{"formula": "Au5Cu", "sg": "Cmmm, #65", "case": "(100) face, 9.8-Å-thick slab", "xc": "PBEsol", "remark": "doubtful", "DOS within ~0.2 eV of EF [states/eV per atom]": 0.368}
{"formula": "corundum-type Ti2O3", "xc": "MVS", "DOS within ~0.2 eV of EF [states/eV per atom]": 0.477}
{"formula": "KRh2P2", "sg": "I4/mmm, #139", "case": "(101) face, 7.4-Å-thick slab", "xc": "vdW-DF-cx", "DOS within ~0.2 eV of EF [states/eV per atom]": 0.707}
{"formula": "Fe2Pt", "case": "(001) thin film, roughly 11 Å in thickness, outermost Fe sites occupied by Cu", "xc": "HSE06", "remark": "doubtful", "DOS within ~0.2 eV of EF [states/eV per atom]": 0.271, "spin polarisation of the electronic states near the Fermi level [%]": -18.25}